Calculated properties

ZrTi5Zn2In4 (space group I4mm) was studied in r²SCAN, where its theoretical band gap equals 0.00 eV.
Ba2SeH2 (space group No. 164) (at 8 GPa) was studied in GGA-PBEsol (remark: without LO-TO splitting), where its highest Γ-point phonon frequency equals 854 cm⁻¹.
Within OFR2, TiWC (space group Cm) is found to have a density of states within about 0.2 eV of the Fermi energy of 0.398 states/eV per atom.
MgSc3Cu2 (space group No. 123) was studied in GGA-PBEsol, where its ρ(300 K) equals 34.1 μΩ cm.
BaCa (space group R-3m) was studied in HSE, where its density of states within about 0.2 eV of the Fermi energy equals 1.138 states/eV per atom and its average electron speed at the Fermi level equals 2.899 10⁵ m/s.
PbGe3Si (space group No. 44) (-1.5% uniaxial strain along [010]) was studied in r²SCAN, where its lowest optical-branch frequency at the BZ center (negative for an imaginary mode) equals 32.25 cm⁻¹.
NaBiSe2 (space group No. 160) was studied in GGA-PBEsol, where its single-crystal elastic constant C13 equals 19.96 GPa, its single-crystal elastic constant C33 equals 67.54 GPa, its single-crystal elastic constant C44 equals 10.94 GPa, its Voigt-Reuss-Hill Poisson ratio ν_VRH equals 0.304, its speed of sound (longitudinal, polycrystalline) equals 3.162 km s⁻¹ and its transverse sound velocity v_t of the polycrystalline aggregate equals 1.679 km s⁻¹.
Within r2SCAN+D3(BJ)-ATM, BaBi2O4 (space group No. 12) (+2.4% biaxial strain in the (100) plane, other dimensions held) is found to have a theoretical band gap of 3.14 eV.